Computed values

Crystal	Symmetry	Functional	Remark	Formation energy [eV/atom]
Ti2NbIn	Fm-3m	PET-OMat-S (machine-learned potential)	-	-0.11
cubic TiNi4Pt intermetallic	F-43m, cubic	r2SCAN+rVV10	doubtful: it includes the strain energy of another functional's geometry	-0.40
NbSi4C5	P3m1	r2SCAN+SOC	-	-0.16
tetragonal NaRbK2OI2	I4mm, tetragonal	GGA-PBEsol	-	-1.38
rhombohedral cadmium zinc telluride (Cd3ZnTe4)	R3m, rhombohedral	LDA	doubtful: it includes the strain energy of another functional's geometry	-0.34
ZrAgIn2	P4/mmm	GGA-PBEsol	-	-0.31
orthorhombic CsRbLi2Hg2S4	Cmm2, orthorhombic	AM05	-	-1.05
W3N2	R-3m	RPA@r2SCAN	-	0.10
monoclinic MgCd2STe2	C2, monoclinic	r²SCAN	doubtful	-0.69
monoclinic potassium silver zirconium selenide (K2Ag2ZrSe4)	C2/m, monoclinic	LDA	-	-0.96
L12 CrPd3	-	SevenNet-l3i5 (machine-learned potential)	not the ground state	-0.11
tetragonal ZrAuIn2 intermetallic	P4/mmm, tetragonal	rev-vdW-DF2	-	-0.39
tetragonal Y2AgGa intermetallic	P4/mmm, tetragonal	PBEsol+SOC	doubtful: it includes the strain energy of another functional's geometry	-0.49
orthorhombic Ti6HfTa2In3 intermetallic	Cmmm, orthorhombic	r²SCAN	-	-0.15
tetragonal CrRh intermetallic	P4/mmm, tetragonal	RPA@PBEsol	doubtful: it includes the strain energy of another functional's geometry	-0.10
monoclinic hafnium vanadium molybdenum silicide (Hf6VMoSi4)	C2/m, monoclinic	HSE06	-	-0.47
tetragonal lithium scandium sulfide (LiScS2)	I41/amd, tetragonal	GGA-PBEsol	-	-1.80
cubic ZnRh2In intermetallic	Fm-3m, cubic	HSE06	-	-0.65
monoclinic NaSr2AcTe2Se2	P2/m, monoclinic	MS-B86bl	-	-1.75
orthorhombic Cu2In4SbPTe4	C222, orthorhombic	r²SCAN	-	-0.33
rhombohedral cesium rubidium gold arsenide (CsRb2Au3As2)	R-3m, rhombohedral	MS0	-	-0.58
Pb3S2Se	P-3m1	GGA-PBEsol	-	-0.55
La2GaZn2Ge	P-6m2	vdW-DF2	doubtful: it includes the strain energy of another functional's geometry	-0.52
K4OBrI	I4mm	LDA	doubtful: it includes the strain energy of another functional's geometry	-1.63